DFT results

According to LAK on r2SCAN geometries, InGaZnO4 (space group R3m) doped with 1.4×10²¹ cm⁻³ Re on 11.1% of the In sites (Ga and Zn ordered into separate layers, periodic impurities in the neutral charge state, lattice vectors from r2SCAN before doping, SOC off) (remark: not checked against measurements) has a calculated mean energy of the majority-spin Re d level in the gap above the valence band edge of 0.72 eV, a calculated Ed,min − EV for the majority-spin Re d level in the gap of 0.57 eV, a calculated top of the majority-spin Re d impurity band in the band gap, measured from the valence band maximum of 0.80 eV, a filling of the majority-spin Re d level in the gap of 100 % and a Re character of the majority spin in-gap Re d level of 64 %.